{"compound": "trigonal LaGdCu2O4", "space_group": "#164", "method": "DFT-r2SCAN", "magnetic moment [μB per atom]": 0.00}
{"compound": "orthorhombic Sr2YCo2GaO7", "space_group": "#46", "method": "r2SCAN+U", "mean Bader basin volume (Sr) [Å³]": 16.4, "mean Bader basin volume (Y) [Å³]": 12.3, "mean Bader basin volume (Co) [Å³]": 10.1, "mean Bader basin volume (Ga) [Å³]": 9.5, "mean Bader basin volume (O) [Å³]": 14.1}
{"compound": "orthorhombic PbGdAuTe3", "space_group": "#63", "system": "recoil-free γ-ray resonance absorption by gadolinium-155", "method": "r2SCAN+rVV10", "isomer shift against a source in SmPd3 (Gd) [mm/s]": 0.60, "quadrupole coupling (Gd) [mm/s]": -2.79, "field gradient Vzz (Gd) [×10²¹ V/m²]": -6.33, "field gradient's asymmetry (Gd)": 0.55}
{"compound": "monoclinic KTlOsF6", "space_group": "#5", "method": "r2SCAN shifted to the HSE06 gap", "theoretical onset above band gap [eV]": 0.08, "onset of direct absorption at 10 per μm [eV]": 5.62, "direct absorption at 589 nm [per μm]": 0.00, "efficiency of an ideal solar cell 0.5 μm thick by direct absorption [%]": 3.8}
{"compound": "tetragonal Ba2In3Ga4Al", "space_group": "#115", "method": "DFT-r2SCAN", "absorption of a small sphere in water (400 to 700 nm) [μm²/μm³]": 12, "absorption of a small sphere in water (700 to 1350 nm) [μm²/μm³]": 4.7}
{"compound": "BaCaVF7", "space_group": "P21/c", "method": "r2SCAN+U", "nearest neighbours (V–F) [Å]": 1.89, "nearest neighbours (Ca–F) [Å]": 2.21, "nearest neighbours (Ba–F) [Å]": 2.60}
{"compound": "tetragonal CsNaN4", "space_group": "#141", "method": "DFT-r2SCAN", "plasma frequency [eV]": 1.91, "rms Fermi velocity [×10⁵ m/s]": 3.06, "resistivity times mean free path [×10⁻¹⁶ Ω m²]": 45.6, "lowest plasma frequency [eV]": 1.02, "highest plasma frequency [eV]": 2.22, "resistivity times mean free path along best axis [×10⁻¹⁶ Ω m²]": 34.4}
{"compound": "monoclinic Sr2CoTaO6", "space_group": "#12", "method": "r2SCAN+U", "distance to the next valence band [eV]": 0.00}
{"compound": "Sr3Cu2O4Br2", "space_group": "I4/mmm", "method": "DFT-HSE06", "sizes of the largest moments within atomic spheres (Cu) [μB]": 0.66}
{"compound": "orthorhombic Ra2LuMoO6", "space_group": "#71", "method": "DFT-HSE06", "theoretical band gap [eV]": 1.06}
{"compound": "tetragonal Cd4Te2SeS", "space_group": "#121", "method": "r2SCAN+rVV10", "gap slope with pressure [meV/GPa]": 40.2, "theoretical gap slope with log volume [eV]": -1.99, "theoretical least direct gap slope with log volume [eV]": -1.99, "hydrostatic bulk modulus [GPa]": 49.6}
{"compound": "tetragonal Ca2Pt7AlSi3", "space_group": "#119", "method": "DFT-r2SCAN", "width of hyperbolic range [eV]": 0.00, "mean interband ε2 from 800 to 2500 nm": 32}
{"compound": "rutile tantalum dioxide", "method": "DFT-r2SCAN", "reflectance (450 nm) [%]": 36, "reflectance (550 nm) [%]": 36, "reflectance (633 nm) [%]": 36, "reflectance (650 nm) [%]": 36}
{"compound": "monoclinic Cs4CuAgP2", "space_group": "#12", "method": "DFT-HSE06", "theoretical band gap [eV]": 1.56}
{"compound": "monoclinic Y2ZnSi", "space_group": "#11", "method": "DFT-r2SCAN", "resistivity times mean free path along worst axis [×10⁻¹⁶ Ω m²]": 33.5, "spin polarisation of current [%]": 29}
{"compound": "tetragonal NiRuSn4", "space_group": "#140", "method": "DFT-r2SCAN", "mean interband ε2 from 800 to 2500 nm": 32}